Within HSE06 hybrid DFT, Ag3Pd3InSb (Imm2) (+2.4% biaxial strain in the (010) plane) is found to have a density of states within about 0.2 eV of the Fermi level of 0.294 states/eV per atom, an energy relative to the unstrained cell of 9.290 meV/atom and a mean in-plane stress, positive in tension of 3.355 GPa. niggliite (PtSn) (applied [11-20]–[1-100] shear of +2.4%) was studied in r2SCAN meta-GGA, where its density of states within about 0.2 eV of the Fermi level equals 0.351 states/eV per atom, its mean Fermi velocity equals 10.14 10⁵ m/s, its energy relative to the unstrained cell equals 0.812 meV/atom and its shear stress equals 0.576 GPa.